Calculated properties

1. gas-phase dissociative ionization e⁻ + SiEtF → SiEt⁺ + F + 2 e⁻: ωB97M-V//ωB97X-D3(BJ) (remark: not checked against measurements) thermochemical threshold energy at 0 K 12.95 eV
2. the gas-phase dissociative ionization e⁻ + SnMe2I → SnMe2⁺ + I + 2 e⁻: CCSD(T)//ωB97X-D3(BJ) (remark: not checked against measurements) thermochemical threshold energy at 0 K 9.51 eV
3. the gas-phase dissociative ionization e⁻ + YCl2(OMe) → YCl(OMe) + Cl⁺ + 2 e⁻: r2SCAN-D4//ωB97X-D3(BJ) (remark: not checked against measurements) thermochemical threshold energy at 0 K 18.32 eV
4. gas-phase EI fragmentation WOCl3 + e⁻ → [WCl3]⁺ + O + 2e⁻: ωB97M-V//ωB97X-D3(BJ) (remark: not checked against measurements; a ground state's spin is unsure) thermochemical threshold energy at 0 K 15.17 eV
5. gas-phase dissociative electron attachment e⁻ + EtSH → C2H5 + SH⁻, parent molecule: ethanethiol: B2GP-PLYP-D3(BJ)//ωB97X-D3(BJ) (remark: not checked against measurements) thermochemical threshold energy at 0 K 0.84 eV
6. the gas-phase dissociative ionization e⁻ + TiMeF → TiMe⁺ + F + 2 e⁻: PBE0-D3(BJ)//ωB97X-D3(BJ) (remark: not checked against measurements) thermochemical threshold energy at 0 K 12.67 eV
7. gas-phase negative ion formation via e⁻ + SnH3I → SnH2I⁻ + H: CCSD(T)//ωB97X-D3(BJ) (remark: not checked against measurements) thermochemical threshold energy at 0 K 0.40 eV
8. gas-phase ion-pair formation e⁻ + SiH2(NEt2)2 → SiH2(NEt2)⁻ + NEt2⁺ (rearranged) + e⁻: B2GP-PLYP-D3(BJ)//ωB97X-D3(BJ) (remark: not checked against measurements) thermochemical threshold energy at 0 K 8.03 eV
9. Ni⁺ + OAc⁻ ion-pair channel in electron collisions with gas-phase Ni(OAc): r2SCAN-D4//ωB97X-D3(BJ) (remark: not checked against measurements) thermochemical threshold energy at 0 K 9.11 eV
10. gas-phase dissociative electron attachment e⁻ + Ni(dmamp) → Ni⁻ + dmamp, dmamp: 1-dimethylamino-2-methyl-2-propoxo: B2GP-PLYP-D3(BJ)//ωB97X-D3(BJ) (remark: not checked against measurements; the double hybrid and the other functionals disagree; spin-contaminated; an electronic state is unsure) thermochemical threshold energy at 0 K 1.79 eV
11. gas-phase ion-pair formation e⁻ + WO2Me2 → WO2Me⁻ + CH3⁺ + e⁻: PBE0-D3(BJ)//ωB97X-D3(BJ) (remark: not checked against measurements) thermochemical threshold energy at 0 K 11.72 eV
12. gas-phase dissociative electron attachment e⁻ + 1-C4H8 → CH3CH2CHCH + H⁻, parent molecule: 1-butene: B2GP-PLYP-D3(BJ)//ωB97X-D3(BJ) (remark: not checked against measurements) thermochemical threshold energy at 0 K 4.15 eV
13. O⁻ + CoH2⁺ (rearranged) ion-pair channel of gas-phase Co(O)H2 under electron impact: B2GP-PLYP-D3(BJ)//ωB97X-D3(BJ) (remark: not checked against measurements; the double hybrid and the other functionals disagree; spin-contaminated; a species has a lower, rearranged form; the neutral has a lower form) thermochemical threshold energy at 0 K 7.62 eV
14. the gas-phase dissociative electron attachment e⁻ + C2F3Br → CFBr⁻ + CF2, parent molecule: bromotrifluoroethylene: CCSD(T)//ωB97X-D3(BJ) (remark: not checked against measurements) thermochemical threshold energy at 0 K 2.24 eV
15. gas-phase ion-pair formation e⁻ + MoCpCl(CO)3 → MoCl(CO)3⁻ + Cp⁺ + e⁻: ωB97M-V//ωB97X-D3(BJ) (remark: not checked against measurements; far from the other functionals) thermochemical threshold energy at 0 K 8.55 eV
16. Rh(CO)2⁻ formation from gaseous Rh(CO)2(NO) by electron-induced dipolar dissociation with loss of NO⁺: r2SCAN-D4//ωB97X-D3(BJ) (remark: not checked against measurements) thermochemical threshold energy at 0 K 9.69 eV
17. gas-phase electron-impact dissociative ionization Ta(NH2)3 + e⁻ → NH2⁺ + Ta(NH2)2 + 2e⁻: r2SCAN-D4//ωB97X-D3(BJ) (remark: not checked against measurements) thermochemical threshold energy at 0 K 15.23 eV
18. gas-phase dissociative electron attachment e⁻ + InMe2(NCO) → InMe(NCO)⁻ + CH3: B2GP-PLYP-D3(BJ)//ωB97X-D3(BJ) (remark: not checked against measurements) thermochemical threshold energy at 0 K 0.37 eV
19. gas-phase dissociative ionization e⁻ + TeH(OEt) → TeH⁺ + OEt + 2 e⁻: CCSD(T)//ωB97X-D3(BJ) (remark: not checked against measurements; a structure keeps a stray imaginary mode) thermochemical threshold energy at 0 K 11.09 eV
20. the gas-phase dissociative electron attachment e⁻ + AlMe(AsH3) → Al(AsH3) + CH3⁻: B2GP-PLYP-D3(BJ)//ωB97X-D3(BJ) (remark: not checked against measurements) thermochemical threshold energy at 0 K 2.89 eV
21. process CF3SO3H(g) + e⁻ → CF3SO3⁺(g, rearranged) + H(g) + 2e⁻, parent molecule: trifluoromethanesulfonic acid: ωB97M-V//ωB97X-D3(BJ) (remark: not checked against measurements) thermochemical threshold energy at 0 K 13.13 eV
22. the gas-phase dissociative electron attachment e⁻ + Hf(NMe2)3(OMe) → Hf(NMe2)2(OMe) + NMe2⁻: PBE0-D3(BJ)//ωB97X-D3(BJ) (remark: not checked against measurements) thermochemical threshold energy at 0 K 3.50 eV
23. gas-phase negative ion formation via e⁻ + AsOF → AsF⁻ + O: ωB97M-V//ωB97X-D3(BJ) (remark: not checked against measurements) thermochemical threshold energy at 0 K 4.44 eV
24. dissociative electron attachment to gas-phase TiCl(NH2)3 producing TiCl(NH2)2⁻ and NH2: ωB97M-V//ωB97X-D3(BJ) (remark: not checked against measurements; unsure, as CCSD(T) disagrees; a ground state's spin is unsure) thermochemical threshold energy at 0 K 2.85 eV